DFT results

| crystal | space group | case | method | remark | result |
|---|---|---|---|---|---|
| amorphous InGaZnO4 of low density (5.24 g/cm³) | - | Zn atom (bonded to 4 O; 3.73 Å from the defect) at interstitial H (charge -1; as a hydroxyl; nearest metals Ga at 2.5 Å, In at 2.6 Å, Zn at 2.8 Å, In at 3.0 Å and In at 3.1 Å) | r2SCAN | not checked against measurements; a learned potential made the glass; metals trap two of the electrons, and in HSE06 such forms are almost never as stable as charge +1; without the cell's charged background, about 0.2 eV higher per unit of positive charge; with the core hole its sign may differ | initial-state Zn 1s binding-energy shift (relative to its element's mean in the defect-free film) -0.29 eV; initial-state Zn 1s binding-energy shift (relative to the same atom without the defect) -0.05 eV |
| OsAl | Pm-3m | H bound to the Os vacancy, hydrogen with 1 Os and 4 Al in its coordination shell | PBEsol on rescaled r2SCAN geometries | not checked against measurements | binding energy of interstitial H to the vacancy (positive if they attract, without zero-point energy) 0.80 eV; binding energy of interstitial H to the vacancy (positive if they attract, with zero-point energy from r2SCAN) 0.85 eV |
| O-covered Mo(110) (0.50 ML, threefold sites, 2×1) | - | Sn atom (bonded to 4 N, and to 2 O of the surface) of intact adsorbed Sn(NMe2)4, surface coverage 0.89 nm⁻² | r2SCAN+rVV10 | - | shortest bond length Sn-N 2.05 Å; longest bond length Sn-N 2.27 Å; shortest bond length Sn-O (to the surface) 2.25 Å; longest bond length Sn-O (to the surface) 2.34 Å; height above the adsorbate-free surface's top heavy atom 1.9 Å |
| deposition of rhodium on Rh(111) by thermal ALD cycles of cyclopentadienyl(1,5-cyclooctadiene)rhodium/HI/H2 | - | doses: 10 Pa for 2 s then 100 Pa for 10 s then 100 Pa for 10 s, with 5 s purges, cod: 1,5-cyclooctadiene | a mean-field microkinetic model on optB88-vdW//rev-vdW-DF2 (worse than guessing on published processes) | this model missed its lab check; the model has no sink for the precursor's carbon, so any that stays limits growth | lowest temperature of the ALD window (scanned from 50 to 400 °C) 325 °C |
| In-Ga-O in the amorphous phase (In:Ga at. ratio 1:2) | - | In atom (bonded to 5 O; 2.51 Å from the defect) at interstitial H (charge +1; as a hydroxyl; nearest metals Ga at 2.3 Å, In at 2.5 Å, In at 2.5 Å, Ga at 2.7 Å and Ga at 2.9 Å) | r2SCAN | such values missed their lab check, which had only other elements; a learned potential made the glass | quadrupole coupling C_Q of ¹¹⁵In -280 MHz; field-gradient asymmetry η 0.15 |
| gaseous ZrHCl2 | - | name: dichlorohydridozirconium | CCSD(T)//ωB97X-D3(BJ) | not checked against measurements | vertical ionization energy 8.02 eV; adiabatic ionization energy 7.65 eV; vertical electron affinity 1.12 eV |
| a-HfO2 functionalized with OH at 6.7 groups/nm² | - | surface O atom (bonded to 3 Hf; 3.9 Å below the adsorbate-free surface's top heavy atom) beside intact adsorbed ZrCp(NMe2)3, surface coverage 0.84 nm⁻² | r2SCAN on r2SCAN+rVV10 geometries | one small patch, and a learned potential made the glass; a bond of the surface opens | Bader charge of O (ground state) -1.27 e; Bader charge of O (with the core hole, counting its charge) -0.78 e |
| wurtzite GaN | - | Sc(Ga)–V(Ga) complex, ground-state configuration along the migration path | HSE06 | a rival form or path lies close; not checked against measurements | relaxation volume (charge -3, Fermi level at the valence band top) 9.9 Å³; relaxation volume (charge -3, Fermi level at the conduction band bottom) -8.4 Å³ |
| gaseous Mo(CF3)Cl5 | - | name: pentachloro(trifluoromethyl)molybdenum | r2SCAN-D4//ωB97X-D3(BJ) | not checked against measurements | vertical ionization energy 9.85 eV; adiabatic ionization energy (the cation is rearranged) 7.34 eV; vertical electron affinity 3.83 eV; adiabatic electron affinity 4.24 eV; anion vertical detachment energy 4.27 eV |
| amorphous indium gallium zinc oxide with an atomic ratio of In:Ga:Zn = 2:1:1 | - | Zn atom (bonded to 4 O; 3.53 Å from the defect) at an O vacancy holding one H (charge +1; as H on metal; the missing O was bonded to 1 In, 1 Ga and 2 Zn; nearest metals In at 1.9 Å, Zn at 2.0 Å, Zn at 2.1 Å, Ga at 2.2 Å and Ga at 3.6 Å) | HSE06 on r2SCAN geometries | such values missed their lab check; a learned potential made the glass | quadrupole coupling C_Q of ⁶⁷Zn 24.7 MHz |
| NO on θ = 0.5 ML O (threefold hollows, 2×1) on W(110) | - | molecular adsorption, coverage 0.88 nm⁻² | RPBE | not checked against measurements | adsorption energy (negative if bound) -2.10 eV |
| Si(100)-p(2×2) (clean, buckled dimers) | - | Zn atom (in CH3Zn; bonded to C, and to Si of the surface) of reacted ZnMe2 (split into CH3Zn (on Si) and CH3 (on Si)), surface coverage 0.85 nm⁻² | r2SCAN ΔSCF on r2SCAN+rVV10 geometries | its lab check passed, but had no case like this; its calibration, in a metal, may not carry over; other products may be lower | core-level Zn 2p3/2 binding energy (from the vacuum level of the adsorbate-free surface, calibrated to one measured line) 1027.36 eV |
| LuAg4 | I4/m | cell and coordinates from the r²SCAN meta-GGA | HSE06 | - | product ρλ of resistivity and mean free path (constant mean free path, along a) 16.5 ×10⁻¹⁶ Ω m²; product ρλ of resistivity and mean free path (constant mean free path, along c) 14.1 ×10⁻¹⁶ Ω m²; product ρλ of resistivity and mean free path (constant mean free path, from the conductivity's mean over directions) 15.6 ×10⁻¹⁶ Ω m² |
| O-deficient, Al-doped monoclinic Hf0.5Zr0.5O2 (P21/c), 12.5% of cation sites holding Al and 3.12% of O sites empty for charge neutrality | - | in-plane lattice fixed to the polar phase's (111) plane at -2% biaxial strain, most stable orientation of this phase, one Hf14Zr14Al4O62 special quasirandom structure | r2SCAN+rVV10 | the monoclinic phase is strongly distorted | density 7.513 g/cm³; effective polar phonon frequency 312 cm-1 |
| one O2 molecule on free-standing monolayer 1H-WS2 with two S vacancies, one in each face and as close as they can be | - | physisorbed | r2SCAN+rVV10 | the molecule can also react with the sheet | O-O bond length in the molecule 1.225 Å; largest displacement of an atom of the sheet 0.00 Å; net spin moment 2 μB |
| gas-phase reaction HfCp2Cl2 + Si(NH2)4 → Hf(NHSi(NH2)3)CpCl2 + CpH | - | second reactant: a molecular model of an amino group; surface modeled: silicon nitride | transition-state theory with Eckart tunneling on ωB97M-V//ωB97X-D3(BJ) | not checked against measurements; another of the model's groups binds in the highest saddle, which may lie too low | log10 of the rate constant in cm³ molecule⁻¹ s⁻¹ (100 °C, high-pressure limit) -26.3; log10 of the rate constant in cm³ molecule⁻¹ s⁻¹ (200 °C, high-pressure limit) -24.3; log10 of the rate constant in cm³ molecule⁻¹ s⁻¹ (300 °C, high-pressure limit) -22.9; log10 of the rate constant in cm³ molecule⁻¹ s⁻¹ (400 °C, high-pressure limit) -21.9 |
| monoclinic ZrO2 | P2_1/c | N(O), charge 0, spin 1/2, on the O site with 3 Zr at a mean 2.09 Å, about C1 symmetry, nucleus: Zr with 6 O at 2.05 to 2.27 Å and 1 N at 2.12 Å, 2.12 Å from the atom with the most spin | PBEsol on HSE06 geometries | this charge is never the stable one | quadrupole coupling eQVzz/h of ⁹¹Zr 26.0 MHz; net spin on the atom (in its Voronoi cell) -0.003 electrons |
| gaseous SbH2Et | - | name: ethyldihydridoantimony | B2GP-PLYP-D3(BJ)//ωB97X-D3(BJ) | not checked against measurements | vertical ionization energy 8.94 eV; adiabatic ionization energy 8.46 eV |
| β-Ga2O3 | C2/m | Cl(O), charge state +1, on the three-coordinate oxygen site next to two octahedrally coordinated gallium atoms | r2SCAN | - | on-site force constant of Cl (softest direction) 7.1 eV/Å²; on-site force constant of Cl (intermediate direction) 8.6 eV/Å²; on-site force constant of Cl (stiffest direction) 15.0 eV/Å² |
| an isolated pair of neutral Te and Tl atoms | - | lowest electronic state found, spin-unrestricted | scalar-relativistic r2SCAN | spin-contaminated, so the true ground state's may differ | net number of unpaired spins (0.9 Å apart) 1 |
| one Zn atom on a free-standing octahedral (1T) PtSe2 monolayer missing one Se atom from its upper face | - | adsorption from the upper side, relaxed | r2SCAN+rVV10 | this method missed its lab check | height above the sheet's mid-plane 1.13 Å |
| W substituting for Al at the Σ3 (112)[1-10] symmetric tilt grain boundary in RuAl with the CsCl structure | - | solute concentration at the boundary of 1 atom/0.87 nm² | RPBE | not checked against measurements | segregation energy from a substitutional site in bulk RuAl (negative if bound) (most stable site) -0.30 eV |
| polar orthorhombic (Pca2_1) HfO2, Y on 6.25% of cation sites, Sc on 6.25% of cation sites, compensating O vacancies on 3.12% of O sites | - | zero stress, one Hf28Y2Sc2O62 special quasirandom structure (SQS) | r2SCAN+rVV10 | - | mean static permittivity (at fixed strain) 21.0; static permittivity along the long axis a (at fixed strain) 18.8; static permittivity along b (at fixed strain) 21.5; static permittivity along the polar axis c (at fixed strain) 22.8 |
| aqueous C2H7O7P2⁻ | - | singlet, closed by a hydrogen bond from an acidic OH to another of its oxygens, protonated at alcohol O and phosphoryl O ×3; ligand, in any protonation state: 1-hydroxyethane-1,1-diphosphonate | ωB97M-V/SMD//B3LYP-D4 with no outer waters | - | HOMO energy -9.700 eV; LUMO energy (may be a diffuse state) 0.871 eV; continuum solvation energy -254.8 kJ/mol; dipole moment (about the center of mass) 6.24 D |